HSE03 predicts that the neutral W(Rh) defect in WRhCo2 (space group Amm2) (supercell of 32 atoms) has a density of states N(E) averaged over approximately E_F ± 0.4 eV of 0.464 states/eV per atom, a spin polarization ratio near the Fermi energy of 2.51 %, a net spin magnetisation per cell of 19.38 μ_B and a maximum local spin moment of 1.818 μ_B. MACE-MPA-0 (machine-learned potential) gives Dy3PdIn5 (space group P-62m) an E_f of -0.57 eV/atom. r2SCAN meta-GGA gives the neutral B(i) defect in In3S4 (space group P-1) (35-site supercell, μ_In at the In-rich limit) a defect formation energy of 1.50 eV. HSE06 hybrid DFT gives the (11-20) CrMo2CN2 surface (space group P-6m2) (thickness t = 7.0 Å) a work function Φ of 4.50 eV. r2SCAN meta-GGA predicts that the (111) Tl2PtCl6 surface (space group Fm-3m) (thickness t = 16.8 Å) has a calculated minimum direct band gap of 1.907 eV. HSEsol predicts that the (0001) Mg2YAs2 surface (space group P-3m1) (thickness t = 13.7 Å) (remark: doubtful: it includes the strain energy of another functional's geometry) has a surface formation energy of 0.73 J/m^2. DFT-LDA predicts that Ag2TlAsS4 (space group I222) has an E_f of -0.19 eV/atom. HSEsol gives the Hg(Zn) defect in MgAgZn2Se4 (space group I-42m) (substitution level 1/8) a density of states N(E) averaged over approximately E_F ± 0.4 eV of 0.433 states/eV per atom. r²SCAN+rVV10 gives Ni substituting for Co in W2IrCo (space group P4/mmm) (1 in 8) a density of states N(E) averaged over approximately E_F ± 0.4 eV of 0.502 states/eV per atom. GAM gives Hf3ZnP (space group Cmcm) (remark: doubtful: it relaxed to a cell whose proportions differ from the given one's by over 8%) an average volume per atom of 19.1 Å³/atom. HSE06 hybrid DFT predicts that Ir3Co (space group I4/mmm) has a density of states N(E) averaged over approximately E_F ± 0.2 eV of 0.545 states/eV per atom, a spin polarization ratio near the Fermi energy of -21.44 % and a maximum local spin moment of 2.332 μ_B. HSE06 hybrid DFT predicts that K3NbO2S2 (space group Fmm2) has an E_f of -1.85 eV/atom. r²SCAN+D3(BJ) gives HfTaNbTe6 (space group Cm) a density of 8.062 g/cm³, a nearest-neighbor distance averaged over all atoms of 2.793 Å, a unit-cell parameter a of 14.97 Å, a b-axis length of 3.761 Å, a unit cell dimension c of 9.492 Å and a lattice angle β of the conventional cell of 110.1 degrees. DFT (PBEsol) gives Ti2W2AlC3 (space group P6_3mc) a B_0 of 238 GPa. r2SCAN meta-GGA gives a neutral Mo vacancy in Ti3Mo3Ge2Si (space group P31m) (27-atom cell) a density of states N(E) averaged over approximately E_F ± 0.4 eV of 0.665 states/eV per atom. DFT (PBEsol) gives CaIr2O6 (space group P-31m) (remark: doubtful) a lowest q = 0 optical phonon frequency ν_opt (minus sign if imaginary) of 157.1 cm⁻¹. r2SCAN meta-GGA gives the (110) WNi3Zn2 surface (space group P4/mmm) (thickness t = 5.6 Å) a surface formation energy of 2.34 J/m^2. HSE06 hybrid DFT predicts that In substituting for Zn (site 2 of 3) in MgZnSe2 (space group P1) (1 in 6) (remark: doubtful: a missing or small moment may come from starting with too little spin, or none) has a calculated max. energy gap near E_F of 2.093 eV, a calculated highest occupied to lowest unoccupied eigenvalue gap of 0.000 eV, a net spin magnetisation per cell of 0.000 μ_B and a maximum local spin moment of 0.000 μ_B. DFT-LDA predicts that the (110) TaN surface (space group I4_1md) (thickness t = 17.4 Å) has a VBM depth below vacuum of 3.49 eV. rev-vdW-DF2 gives the neutral Vac(Pt) defect (site 2 of 4) in Ca2Pt7CuP3 (space group I-4m2) (supercell of 26 atoms) a density of states N(E) averaged over approximately E_F ± 0.4 eV of 0.462 states/eV per atom. MS0 predicts that the (10-10) Pb6Se5Te surface (space group P-3m1) (thickness t = 7.5 Å) has an electron affinity (EA) of 4.11 eV. r2SCAN meta-GGA predicts that Ge substituting for Tl (4-fold site) in tetragonal TlS (space group I4/mcm) (1 in 16) has a unit-cell parameter a of 7.860 Å, a unit cell dimension c of 6.870 Å, an average distance from the dopant site to its 4 nearest neighbors of 2.244 Å and an atomic volume change ΔΩ/Ω_0 of -0.662 %. rev-vdW-DF2 gives Be substituting for Ga in β-GaSe (space group P63/mmc) (6.25% Be) (remark: doubtful) a net spin magnetisation per cell of 0.170 μ_B and a maximum local spin moment of 0.013 μ_B. r²SCAN+D3(BJ)+SOC gives the Sb(Se) defect (site 2 of 6) in HfZr3Se6Te2 (space group P3m1) (substitution level 1/24) a density of states N(E) averaged over approximately E_F ± 0.4 eV of 0.185 states/eV per atom.